DFT results

When orthorhombic copper antimony ditelluride in Pnma is calculated with r2SCAN meta-GGA, the ρ is 6.23 g/cm^3, the energy relative to competing phases is 11 meV per atom and the cohesive energy (E_coh) is 2.84 eV/atom.
We ran r2SCAN meta-GGA on Co2GaAs in Pmm2 and found that its ρ is 8.04 g/cm^3, its energy relative to competing phases is 103 meV per atom, its cohesive energy (E_coh) is 3.90 eV/atom and its DOS at the Fermi level is 0.32 per eV per atom.
We ran r2SCAN meta-GGA on cubic BiMg2O4 in Fd-3m and found that its ρ is 6.19 g/cm^3, its energy relative to competing phases is 59 meV per atom, its cohesive energy (E_coh) is 4.55 eV/atom and its DOS at the Fermi level is 0.05 per eV per atom.
When SrScInO4 in Pmc21 is calculated with r2SCAN meta-GGA, the ρ is 5.73 g/cm^3, the energy relative to competing phases is 13 meV per atom and the cohesive energy (E_coh) is 5.72 eV/atom.
When orthorhombic Au3Sn in Pmmn is calculated with r²SCAN+rVV10, the ρ is 15.70 g/cm^3, the energy relative to competing phases is 46 meV per atom, the cohesive energy (E_coh) is 3.75 eV/atom and the DOS at the Fermi level is 0.26 per eV per atom.
We ran r2SCAN meta-GGA on rhombohedral HoOs3IrP12 in R-3 and found that its ρ is 8.18 g/cm^3 and its energy relative to competing phases is 30 meV per atom.
We ran r²SCAN+rVV10 on monoclinic C20H56Br in C2 and found that its ρ is 0.81 g/cm^3, its energy relative to competing phases is 48 meV per atom, its cohesive energy (E_coh) is 3.90 eV/atom and its DOS at the Fermi level is 0.03 per eV per atom.
We ran r2SCAN meta-GGA on monoclinic Sc2TiN3 in C2/m and found that its ρ is 4.66 g/cm^3, its energy relative to competing phases is 5 meV per atom and its DOS at the Fermi level is 0.24 per eV per atom.
When tetragonal In2P3N7 in P-42_1m is calculated with r2SCAN meta-GGA, the ρ is 5.36 g/cm^3, the energy relative to competing phases is 25 meV per atom and the cohesive energy (E_coh) is 4.46 eV/atom.
We ran r2SCAN meta-GGA on stishovite (silicon(IV) oxide) and found that its ρ is 4.27 g/cm^3 and its cohesive energy (E_coh) is 6.33 eV/atom. When SiO2 (P42/mnm) is measured, the density is 4.28 g/cm³ (stishovite, 298 K, crystallographic) and the cohesive energy is 1809.7 kJ/mol (stishovite, 298 K, enthalpy of atomisation from thermochemical data).
When orthorhombic BaB2Se6 in Cmce is calculated with r²SCAN+rVV10, the ρ is 4.71 g/cm^3, the energy relative to competing phases is 6 meV per atom and the cohesive energy (E_coh) is 4.14 eV/atom.
When tetragonal Li4MgHf15N20 in P4/m is calculated with r2SCAN meta-GGA, the ρ is 11.27 g/cm^3, the energy relative to competing phases is 18 meV per atom, the cohesive energy (E_coh) is 6.79 eV/atom and the DOS at the Fermi level is 0.12 per eV per atom.
When hexagonal Dy3ScAlS7 in P6_3 is calculated with r²SCAN+rVV10, the ρ is 5.22 g/cm^3, the energy relative to competing phases is 60 meV per atom and the DOS at the Fermi level is 0.38 per eV per atom.
When rutile germanium(IV) oxide in P4_2/mnm is calculated with r2SCAN meta-GGA, the ρ is 6.22 g/cm^3, the energy relative to competing phases is -472 meV per atom and the cohesive energy (E_coh) is 5.00 eV/atom. In experiments on GeO2 (P42/mnm), the density is 6.239 g/cm³ (tetragonal, 298 K) and the cohesive energy is 4.9919 eV per atom (tetragonal, 0 K).
When zinc orthosilicate-III in Pnma is calculated with r2SCAN meta-GGA, the ρ is 4.27 g/cm^3, the energy relative to competing phases is 14 meV per atom and the cohesive energy (E_coh) is 4.96 eV/atom. Measurements on Zn2SiO4 (willemite, R-3) find a density of 4 g/cm³ (specific gravity).
We ran r2SCAN meta-GGA on rhombohedral Sn2SbAs in R-3m and found that its ρ is 6.85 g/cm^3, its energy relative to competing phases is 57 meV per atom, its cohesive energy (E_coh) is 2.98 eV/atom and its DOS at the Fermi level is 0.33 per eV per atom.
When Ag5TlSe in P4/nmm is calculated with rev-vdW-DF2, the ρ is 9.47 g/cm^3 and the DOS at the Fermi level is 0.22 per eV per atom.
When B2 CaHg is calculated with r²SCAN+rVV10, the ρ is 7.71 g/cm^3, the energy relative to competing phases is -79 meV per atom, the cohesive energy (E_coh) is 2.09 eV/atom and the DOS at the Fermi level is 0.53 per eV per atom.
When Rb2BaSnTe4 in I-42m is calculated with r²SCAN+rVV10, the ρ is 4.98 g/cm^3, the energy relative to competing phases is 12 meV per atom and the cohesive energy (E_coh) is 3.32 eV/atom.
When rhombohedral RhIrS3 in R-3 is calculated with r²SCAN+rVV10, the ρ is 8.01 g/cm^3, the energy relative to competing phases is 3 meV per atom and the cohesive energy (E_coh) is 5.11 eV/atom.
We ran r²SCAN+rVV10 on monoclinic BeSiSe3 in Cm (no spin) and found that its ρ is 4.26 g/cm^3 and its cohesive energy (E_coh) is 3.91 eV/atom.
When trigonal La2BiFe3O9 in P3c1 is calculated with r²SCAN+U, the ρ is 7.22 g/cm^3 and the energy relative to competing phases is 18 meV per atom.
When CsNaSn2Sb2 in Pm is calculated with r²SCAN+rVV10, the ρ is 4.34 g/cm^3, the energy relative to competing phases is 117 meV per atom and the cohesive energy (E_coh) is 2.68 eV/atom.
When orthorhombic silicon(IV) sulfide in Pna2_1 is calculated with r²SCAN+rVV10, the ρ is 2.38 g/cm^3, the energy relative to competing phases is 33 meV per atom and the cohesive energy (E_coh) is 4.38 eV/atom. Experimentally, SiS2 (Ibam) has a density of 2020 kg/m³ (298 K) and a cohesive energy of 4.21 eV per atom (heats of formation).